Calculated properties

Within B3LYP-D4/C-PCM with no outer waters, C3H10N2 (solvent: water) (singlet; ligand, in any protonation state: 1,3-diaminopropane) is found to have a N-H bond length of the most positive H of 1.022 Å and a zero-point energy of 362.8 kJ/mol.